Simulation summary

HSE06 (partly with r²SCAN force constants) + T-matrix and Boltzmann transport run on C (Fd-3m), Rh on C's site, charge +1, no free-carrier scattering, 1e20 defects/cm³ (remark: the same calculation in r2SCAN missed its lab check on dopants that give free carriers; from a small supercell, whose images affect the defect strongly) finished: lattice thermal conductivity κ_L at room temperature in the mass-only approximation for defect scattering = 587 W/(m·K), κ_lat at room temperature with the defect modeled as a pure force-constant perturbation = 1100 W/(m·K)
HSE06 (partly with r²SCAN force constants) + T-matrix and Boltzmann transport run on zinc-blende InAs (F-43m), Cl on As's site, charge +2, no free-carrier scattering, 1e20 defects/cm³ (remark: the same calculation in r2SCAN missed its lab check on dopants that give free carriers; the defect's scattering is probably a little low) finished: 300 K lattice thermal conductivity with phonon MFPs boundary-limited to 20 nm = 2.52 W/(m·K), 300 K lattice thermal conductivity with phonon MFPs boundary-limited to 100 nm = 4.27 W/(m·K), 300 K lattice thermal conductivity with phonon MFPs boundary-limited to 1000 nm = 6.65 W/(m·K)
r²SCAN + T-matrix and Boltzmann transport run on beta-SiC, Mo_C, 1×10²⁰ cm⁻³ defects in the +2 charge state, Mo displaced from the lattice site on relaxation, without phonon–carrier scattering (remark: this method missed its lab check on dopants that give free carriers; may not be converged in the phonon mesh) finished: lattice thermal conductivity κ_L at room temperature in the mass-only approximation for defect scattering = 211 W/(m·K)
HSE06 (partly with r²SCAN force constants) + T-matrix and Boltzmann transport run on zinc-blende GaP (F-43m, no. 216), V_Ga, charge state -3, free-carrier scattering neglected, defect concentration 1 × 10²⁰ cm⁻³ (remark: the same calculation in r2SCAN missed its lab check on dopants that give free carriers; the defect's scattering is probably a little low; the change in the bonds probably reaches beyond the atoms calculated; from a small supercell, whose images affect the defect strongly; a lower structure may have been missed; this charge state may not be the stable one) finished: 300 K lattice thermal conductivity with phonon MFPs boundary-limited to 20 nm = 5.50 W/(m·K), 300 K lattice thermal conductivity with phonon MFPs boundary-limited to 100 nm = 10.3 W/(m·K), 300 K lattice thermal conductivity with phonon MFPs boundary-limited to 1000 nm = 18.5 W/(m·K)
PBEsol (partly with r²SCAN force constants) + T-matrix and Boltzmann transport run on GaInZnO4 (R3m, no. 160), Be_Ga, modeled as ordered, q = -1 defects at 1E20/cm³, no phonon scattering by electrons or holes (remark: the same calculation in r2SCAN missed its lab check on dopants that give free carriers; the defect's scattering is probably a little low; the real, disordered material conducts heat much less well) finished: 300 K lattice thermal conductivity k_⊥c = 21.3 W/(m·K), c-axis lattice thermal conductivity κ_L at room temperature = 16.7 W/(m·K)
HSE06 (partly with r²SCAN force constants) + T-matrix and Boltzmann transport run on wurtzite AlN (P6_3mc, no. 186), Ba_Al, direction-averaged, q = -1, n_def = 1e20 cm⁻³, carrier-phonon scattering not included (remark: the same calculation in r2SCAN missed its lab check on dopants that give free carriers; the defect's scattering is probably a little low; from a small supercell, whose images affect the defect strongly) finished: κ_lat at room temperature with the defect modeled as a pure force-constant perturbation = 131 W/(m·K)
r²SCAN + T-matrix and Boltzmann transport run on diamond-cubic Ge, H_Ge, q = -3, H relaxed off-site to a vacancy–interstitial-like geometry, no electron–phonon scattering, defect density 1e20 cm⁻³ (remark: this method missed its lab check on dopants that give free carriers; rough, as its electronic state depends on the k-points; rough, as an atom is too loosely held to be harmonic; sensitive to a small gap between the defect's levels) finished: lattice thermal conductivity κ_L at room temperature in the mass-only approximation for defect scattering = 50.2 W/(m·K), κ_lat at room temperature with the defect modeled as a pure force-constant perturbation = 19.5 W/(m·K)
HSE06 (partly with r²SCAN force constants) + T-matrix and Boltzmann transport run on zinc-blende InP (F-43m, no. 216), Cu_i, charge state +1, free-carrier scattering neglected, defect concentration 1 × 10²⁰ cm⁻³ (remark: the same calculation in r2SCAN missed its lab check on dopants that give free carriers; the defect's scattering is probably a little low; rough, as it relaxed to another structure than r2SCAN's; that move may be an artifact of one k-point) finished: 300 K lattice thermal conductivity with phonon MFPs boundary-limited to 20 nm = 3.92 W/(m·K), 300 K lattice thermal conductivity with phonon MFPs boundary-limited to 100 nm = 8.68 W/(m·K), 300 K lattice thermal conductivity with phonon MFPs boundary-limited to 1000 nm = 16.9 W/(m·K)
PBEsol (partly with r²SCAN force constants) + T-matrix and Boltzmann transport run on zinc-blende BP (F-43m), In on B's site, neutral, 1e20 defects/cm³ (remark: the same calculation in r2SCAN missed its lab check; from a small supercell, whose images affect the defect strongly) finished: lattice thermal conductivity κ_L at room temperature in the mass-only approximation for defect scattering = 141 W/(m·K), κ_lat at room temperature with the defect modeled as a pure force-constant perturbation = 242 W/(m·K)
r²SCAN + T-matrix and Boltzmann transport run on baddeleyite-type HfO2, S_O, O site with CN = 3, charge 0, relaxed off-site S, defect conc. 1E20/cm³, directional avg. (remark: this method missed its lab check; the host's anharmonic force constants fit less well than usual) finished: lattice thermal conductivity κ_L at room temperature in the mass-only approximation for defect scattering = 12.9 W/(m·K), κ_lat at room temperature with the defect modeled as a pure force-constant perturbation = 11.1 W/(m·K)
HSE06 (partly with r²SCAN force constants) + T-matrix and Boltzmann transport run on sapphire (Al2O3), Cr_Al, defect conc. 1E20/cm³, zero charge, 3 unpaired e⁻, directional avg. (remark: the same calculation in r2SCAN missed its lab check; leaves out scattering by the defect's spin or reorientation) finished: lattice thermal conductivity κ_L at room temperature in the mass-only approximation for defect scattering = 35.1 W/(m·K), κ_lat at room temperature with the defect modeled as a pure force-constant perturbation = 36.5 W/(m·K)
PBEsol (partly with r²SCAN force constants) + T-matrix and Boltzmann transport run on beta-Si3N4, Sn_Si, 1E20 defects/cm3 of charge -2, Sn shifted off its lattice site (interstitial-like, adjacent vacancy), no phonon scattering by carriers, direction-averaged (remark: the same calculation in r2SCAN missed its lab check on dopants that give free carriers; this method makes the pure crystal's conductivity far too high) finished: lattice thermal conductivity κ_L at room temperature in the mass-only approximation for defect scattering = 73.0 W/(m·K)
HSE06 (partly with r²SCAN force constants) + T-matrix and Boltzmann transport run on bixbyite In2O3 (Ia-3, no. 206), Sc_In, C2 site of the In sublattice, no net charge (remark: the same calculation in r2SCAN missed its lab check) finished: κ_L at room temperature with 1 × 10¹⁷ defects/cm³ = 12.8 W/(m·K), lattice thermal conductivity at room temperature for a defect concentration of 1 × 10¹⁸ cm⁻³ = 12.8 W/(m·K), k_L (300 K, defect conc. 1e19 cm⁻³) = 12.7 W/(m·K), phononic thermal conductivity at room temperature with 1 × 10²⁰ defects per cubic centimeter = 12.4 W/(m·K), lattice thermal conductivity at room temperature for a defect concentration of 1 × 10²¹ cm⁻³ = 10.5 W/(m·K)
HSE06 (partly with r²SCAN force constants) + T-matrix and Boltzmann transport run on corundum-type Ga2O3, Ta_Ga, direction-averaged, q = +2, n_def = 1e20 cm⁻³, carrier-phonon scattering not included (remark: the same calculation in r2SCAN missed its lab check on dopants that give free carriers; the defect's scattering is probably a little low) finished: κ_lat at room temperature with the defect modeled as a pure force-constant perturbation = 13.4 W/(m·K)
PBEsol (partly with r²SCAN force constants) + T-matrix and Boltzmann transport run on diamond cubic Si (Fd-3m, no. 227), Mo_i, neutral point defects, number density 1·10²⁰ cm⁻³ (remark: the same calculation in r2SCAN missed its lab check; from a small supercell, whose images affect the defect strongly) finished: lattice thermal conductivity at room temperature with defect scattering from force-constant changes only (defect mass neglected) = 87.3 W/(m·K)
PBEsol (partly with r²SCAN force constants) + T-matrix and Boltzmann transport run on zinc-blende Ge0.5Si0.5, Fe_i, ordered configuration, charge state 0, spin S = 2/2, n_def = 1 × 10²⁰ cm⁻³ (remark: the same calculation in r2SCAN missed its lab check; leaves out scattering by the defect's spin or reorientation; from a small supercell, whose images affect the defect strongly; the real, disordered material conducts heat much less well) finished: lattice thermal conductivity at room temperature with defect scattering from force-constant changes only (defect mass neglected) = 81.3 W/(m·K)
HSE06 (partly with r²SCAN force constants) + T-matrix and Boltzmann transport run on wurtzite BeO (P6_3mc, no. 186), S_O, neutral defects, 1 × 10²⁰ cm⁻³, directionally averaged (remark: the same calculation in r2SCAN missed its lab check) finished: lattice thermal conductivity κ_L at room temperature in the mass-only approximation for defect scattering = 270 W/(m·K), κ_lat at room temperature with the defect modeled as a pure force-constant perturbation = 268 W/(m·K)
HSE06 (partly with r²SCAN force constants) + T-matrix and Boltzmann transport run on zinc-blende GaAs (F-43m), Si on As's site, charge -1, no free-carrier scattering, 1e20 defects/cm³ (remark: the same calculation in r2SCAN missed its lab check on dopants that give free carriers; the defect's scattering is probably a little low) finished: κ_lat at room temperature with the defect modeled as a pure force-constant perturbation = 43.3 W/(m·K)
PBEsol (partly with r²SCAN force constants) + T-matrix and Boltzmann transport run on cubic AlAs, Mo_Al, defect charge +1, spin moment 2 μ_B, phonon-electron scattering not included (remark: the same calculation in r2SCAN missed its lab check on dopants that give free carriers; the defect's scattering is probably a little low; leaves out scattering by the defect's spin or reorientation) finished: κ_L at room temperature with 1 × 10¹⁷ defects/cm³ = 70.4 W/(m·K), lattice thermal conductivity at room temperature for a defect concentration of 1 × 10¹⁸ cm⁻³ = 69.1 W/(m·K), k_L (300 K, defect conc. 1e19 cm⁻³) = 59.6 W/(m·K), phononic thermal conductivity at room temperature with 1 × 10²⁰ defects per cubic centimeter = 32.9 W/(m·K), lattice thermal conductivity at room temperature for a defect concentration of 1 × 10²¹ cm⁻³ = 12.4 W/(m·K)
PBEsol (partly with r²SCAN force constants) + T-matrix and Boltzmann transport run on MgO (Fm-3m), In on Mg's site, charge +1, no free-carrier scattering, 1e20 defects/cm³ (remark: the same calculation in r2SCAN missed its lab check on dopants that give free carriers) finished: lattice thermal conductivity κ_L at room temperature in the mass-only approximation for defect scattering = 44.0 W/(m·K)